Simulation summary

DFT (r2SCAN) gives Zr substituting for Ga in zinc-blende GaN (space group F-43m) (1 in 16) (remark: doubtful) a substitution energy of 0.05 eV.

rev-vdW-DF2+U predicts that a neutral Ti self-interstitial in Ba$_{2}$TiNbO$_{6}$ (barium titanium niobium oxide) (space group #225) (40-site supercell) has an average DOS within approximately ±0.4 eV of the Fermi level of 0.234 states/eV per atom.

DFT (r2SCAN) gives Zr$_{5}$Ti$_{3}$N$_{8}$ (zirconium titanium nitride) (space group #123) a ΔH$_{f}$ of -1.89 eV per atom.

DFT (r2SCAN) predicts that Sr$_{2}$Ni$_{2}$S$_{5}$O (space group #38) has a ΔH$_{f}$ of -1.12 eV per atom.

DFT (r2SCAN) gives the (100) surface of Ag3PTe4 (space group Pmn21) (8.7 Å film) an ionization energy of 4.68 eV.

r2SCAN+SOC gives a neutral Zr self-interstitial in ZrTaV$_{2}$Ge$_{2}$ (zirconium tantalum vanadium germanide) (space group #99) (24-site supercell) an average DOS within approximately ±0.4 eV of the Fermi level of 0.544 states/eV per atom.

hybrid DFT (HSE06) predicts that MnNb$_{2}$S$_{6}$ (manganese niobium sulfide) (space group #12) (remark: not the ground state) has an average DOS within approximately ±0.2 eV of the Fermi level of 0.182 states/eV per atom, a spin polarisation in the vicinity of the Fermi level of -83.29 % and a largest atomic spin magnetic moment of 3.522 μB.

HISS gives the (010) surface of MgSn5Te6 (space group C2/m) (13.2 Å film) a theoretical energy gap of 1.02 eV.

HSEsol+SOC predicts that the (100) surface of SiGe (space group Pmma) (7.8 Å film, hydrogen-capped) has an EA of 3.20 eV.

DFT (r2SCAN) gives intermetallic Mg$_{3}$Y$_{2}$Cu (10$\bar{1}$0) (space group #194) (15.2 Å thick) an E$_{vac}$ − E$_{F}$ of 3.34 eV.

HISS gives the (11-20) surface of Zr3N4 (space group R-3m) (3.4 Å film) a theoretical smallest valence-to-conduction band gap at the same k-point of 2.677 eV. As measured, bulk Zr3N4 (cubic Th3P4 type, I-43d) has a band gap of 1.6 eV (direct; spectroscopy combined with theory, soft X-ray spectroscopy).

r2SCAN+SOC gives a (010) slab of Zr$_{2}$Ta$_{3}$Si$_{4}$ (zirconium tantalum silicide) (space group #14) (10.2 Å thick) an E$_{vac}$ − E$_{F}$ of 3.60 eV.

DFT (r2SCAN) predicts that a P-on-S substitution (site 3 of 3) in Ag$_{3}$TeS$_{3}$ (space group #11) (1 in every 12 substituted) has an average DOS within approximately ±0.4 eV of the Fermi level of 0.182 states/eV per atom.

r2SCAN+rVV10+SOC gives a Sn-on-Bi substitution (site 2 of 2) in CuBi$_{4}$Te$_{7}$ (copper bismuth telluride) (space group #164) (1 in every 12 substituted) (remark: doubtful: it includes the strain energy of another functional's geometry) a substitution energy of -0.04 eV.

hybrid DFT (HSE06) predicts that YPO$_{4}$ (space group #180) has a ΔH$_{f}$ of -3.07 eV per atom.

PET-OMAD-S (machine-learned potential) gives a neutral C monovacancy (site 2 of 2) in Zr$_{8}$C$_{3}$N$_{4}$ (space group #12) (30-atom host supercell, chemical potentials taken from the elemental phases) a ΔE$_{f}$ of 1.39 eV.